Calculated properties

Calculations on TiBi4 in P4/mcc with vdW-DF3-opt1 (remark: doubtful) yield an average DOS within approximately ±0.2 eV of the Fermi level of 0.735 states/eV per atom.
With r²SCAN+D3(BJ)-ATM, we obtain for Nb4W5 (100) in I4/mmm (t_film = 19.2 Å) a work function Φ of 3.95 eV.
With SevenNet-0 (machine-learned potential), we obtain for Ta3V8Au in P3m1 a bulk modulus K of 193 GPa.
With hybrid DFT (HSE06), we obtain for NiAs-type BaO (10-10) in P63/mmc (t_film = 13.0 Å) an E_vac − E_CBM of 0.64 eV. Measurements on BaO (Fm-3m) find an electron affinity of 1 eV.
Calculations on BaSrZr2As4O16 in C2/m with hybrid DFT (HSE06) yield a cell volume per atom of 15.8 Å3/atom.
With DFT (PBEsol), we obtain for Ru7Ir5 in P3m1 an average DOS within approximately ±0.4 eV of the Fermi level of 0.854 states/eV per atom.
With RS-DDH, we obtain for Te(I) (site 1 of 3) in CsBe2I5 in C2 (site fraction 1/20) a theoretical largest energy gap near the Fermi level of 3.275 eV, a theoretical E_LUMO − E_HOMO of 2.441 eV, a net magnetic moment of the simulation cell (spin only) of 1 μ_B and a highest spin moment of any atom of 0.378 μ_B.
With DFT (r2SCAN), we obtain for neutral V(La) in La2AuZnSi2 in P-6m2 (calculated in a cell of 24 atoms) a mean outward relaxation of the nearest neighbours around the defect of 0.025 Å and a maximum atomic displacement in the host lattice of 0.211 Å.
Calculations on As substituting for Si in YRh4Si2 in P42/mnm (1 in 8) with MACE-MPA-0 (machine-learned potential) yield a ΔE_sub of 0.43 eV.
With hybrid DFT (HSE06), we obtain for Mg(Ga) (site 3 of 5) in Ga5N3P2 in R3m (site fraction 1/15) an average DOS within approximately ±0.4 eV of the Fermi level of 0.066 states/eV per atom.
With DFT (r2SCAN), we obtain for neutral Zn(In) in Ti4ZnInN2 in P-6m2 (relative to the pure elements, supercell of 32 atoms) a formation energy E_f of 0.06 eV.
With DFT (PBEsol), we obtain for TaNbN (001) in P21/m (t_film = 10.8 Å) a work function Φ of 3.74 eV.
With WC, we obtain for Hf4TaN4 (001) in I4/m (t_film = 6.8 Å) an average DOS within approximately ±0.2 eV of the Fermi level of 0.489 states/eV per atom.
With r²SCAN+D3(BJ)-ATM, we obtain for Ge(In) (6-fold site) in brownmillerite Ba2In2O5 (site fraction 1/8) a ΔE_sub of 0.99 eV.
With HISS, we obtain for CsIF6 (11-20) in R-3 (t_film = 12.2 Å) a theoretical direct gap E_g,dir of 5.790 eV.
Calculations on MoWCo4Ni2 in Cmmm with RPA@r²SCAN yield an enthalpy of mixing ΔH_mix from the I4/mmm end members WCo2Ni and MoCo2Ni of -4.170 meV/atom.
Calculations on Pd substituting for Pt in CaLaPt4 in F-43m (1 in 16) with HSE12 yield an average DOS within approximately ±0.4 eV of the Fermi level of 0.478 states/eV per atom.
With DFT (r2SCAN), we obtain for Cd(Sn) in A15 Ta3Sn (site fraction 1/8) an average DOS within approximately ±0.4 eV of the Fermi level of 0.982 states/eV per atom.
Calculations on ScGaN2 (10-10) in R-3m (t_film = 3.6 Å) with DFT (PBEsol) yield a theoretical energy gap of 0.96 eV.
With DFT (r2SCAN), we obtain for a (110) film of PtSi (about 8 Å thick) an average DOS within approximately ±0.2 eV of the Fermi level of 0.334 states/eV per atom.
With HISS, we obtain for CdZnSSe (110) in Pmn21 (t_film = 14.0 Å) an ionization potential of 6.75 eV.
Calculations on BaTa3NbO6 in Pmmm with DFT (r2SCAN) yield a cell volume per atom of 13.1 Å3/atom.
With rVV10, we obtain for Zr3VS8 in R-3m an average DOS within approximately ±0.4 eV of the Fermi level of 0.344 states/eV per atom, a near-E_F spin polarization of 79.98 %, a G_Hill of 16.52 GPa, a polycrystalline Young's modulus (Hill) of 43.32 GPa, a second-order elastic constant C11 of 124.4 GPa and a second-order elastic constant C12 of 26.32 GPa.
Calculations on Sn(As) in ZrPt5As in P4/mmm (site fraction 1/4) with hybrid DFT (HSE06) yield a ΔE_sub of -0.21 eV.